DFT results

D019 Ti3Al, under biaxial strain of -0.5% in the (11-20) plane; EAM (force field); strain energy per atom: 0.591 meV per atom; average in-plane normal stress (+ tensile, − compressive): -1.081 GPa
Mo1 Ta3 W2 (Cmmm, No. 65), under biaxial strain of +1% in the (100) plane, other dimensions fixed; EAM (force field); strain energy per atom: 5.387 meV per atom; average in-plane normal stress (+ tensile, − compressive): 5.046 GPa
Fe13 Ge3 (Pm-3m, No. 221), -1.5% axial strain in the [110] direction; CHGNet 0.3.0 (machine-learned potential); strain energy per atom: -0.927 meV per atom; uniaxial stress (+ tensile, − compressive): 0.524 GPa
In3Ga4Sb4As3 (R3m), +1.2% biaxial strain in the (0001) plane; SG4; strain energy per atom: 2.509 meV per atom; average in-plane normal stress (+ tensile, − compressive): 1.219 GPa
MgZn5Se2Te4 (P3m1), +2.4% biaxial strain in the (0001) plane, other dimensions held; PET-OMat-S (machine-learned potential); strain energy per atom: 9.863 meV per atom; average in-plane normal stress (+ tensile, − compressive): 2.192 GPa
Hg3 Se2 Te1 (Cmc2_1, No. 36), -2% axial strain in the [001] direction; DFT-PBEsol; strain energy per atom: 2.262 meV per atom; uniaxial stress (+ tensile, − compressive): -1.159 GPa
N-Nb2O5, under biaxial strain of -3.6% in the (001) plane, other dimensions fixed; DFT-r2SCAN (remark: doubtful: the cell isn't fully relaxed); strain energy per atom: 45.62 meV per atom; average in-plane normal stress (+ tensile, − compressive): -14.21 GPa
delafossite ScCuO2 (R-3m, No. 166), under biaxial strain of +4.5% in the (11-20) plane; rigid-ion Morse (force field); strain energy per atom: 55.31 meV per atom; average in-plane normal stress (+ tensile, − compressive): 13.82 GPa
Au1 C2 Ge1 Mo4 (P-6m2, No. 187), -0.8% axial strain in the [11-20] direction; PET-OMAD-S (machine-learned potential); strain energy per atom: 0.603 meV per atom; uniaxial stress (+ tensile, − compressive): -1.744 GPa
In1 O4 W1 (Cmmm, No. 65), +1% axial strain in the [010] direction; MACE-MPA-0 (machine-learned potential) (remark: doubtful: it relaxed to a cell whose proportions differ from the given one's by over 8%); strain energy per atom: 0.846 meV per atom; uniaxial stress (+ tensile, − compressive): 2.083 GPa
MoFe4Au (F-43m), -1% biaxial strain in the (001) plane; MACE-MPA-0 (machine-learned potential); strain energy per atom: 2.447 meV per atom; average in-plane normal stress (+ tensile, − compressive): -3.140 GPa
K4 Nb1 O12 Ta3 (Im-3m, No. 229), under biaxial strain of +2% in the (111) plane; DFT-r2SCAN; strain energy per atom: 11.25 meV per atom; average in-plane normal stress (+ tensile, − compressive): 7.208 GPa
Cu2 Ge1 Te4 Zn1 (I-4, No. 82), +1.5% strain along the [001] axis, no transverse cell relaxation; PET-OMAD-S (machine-learned potential); strain energy per atom: 1.346 meV per atom; uniaxial stress (+ tensile, − compressive): 1.062 GPa
Ge1 O8 Pb3 (P2, No. 3), under biaxial strain of -1.5% in the (001) plane; DFT-r2SCAN; strain energy per atom: 4.425 meV per atom; average in-plane normal stress (+ tensile, − compressive): -3.602 GPa
Cs2NaScCl6 double perovskite (Fm-3m, No. 225), under biaxial strain of -2% in the (001) plane; PET-MAD-S 1.6 (machine-learned potential); strain energy per atom: 4.024 meV per atom; average in-plane normal stress (+ tensile, − compressive): -1.163 GPa
orthorhombic CsPbBr3 (Pnma), +2% uniaxial strain along [001], other dimensions held; MACE-MPA-0 (machine-learned potential); strain energy per atom: 0.879 meV per atom; uniaxial stress (+ tensile, − compressive): 0.337 GPa